Computed values

[GGA-PBEsol] InAlO3 (space group C2/m), +3% [001] uniaxial strain: strain-induced change in total energy = 6.636 meV atom⁻¹, uniaxial normal stress (compression negative) = 6.211 GPa